Simulation summary

Formula & Symmetry & Case & Theory & Theoretical bandgap energy [eV] \\
\hline
NiY₃Te & No. 11 & - & HSE06 hybrid DFT & 0.00 \\
Cd₂BeMgTe₄ (010) & No. 8 & slab thickness = 11.0 Å & MS1 & 2.10 \\
Rh₂TaHf₃ (110) & No. 123 & slab thickness = 9.2 Å & optB88-vdW & 0.00 \\
FeNb₂TaZr₂ & No. 12 & - & r2SCAN meta-GGA & 0.00 \\
Nb₆VZr & No. 38 & - & r2SCAN+SOC & 0.00 \\
Cd₂MgS₂Se & No. 8 & - & BEEF-vdW & 1.20 \\
In₂AgNi₂ (0001) & No. 164 & slab thickness = 10.4 Å & HSE06 hybrid DFT & 0.00 \\
Bi₂In₆Ni (101̄0) & No. 189 & slab thickness = 20.6 Å & DFT-LDA & 0.00 \\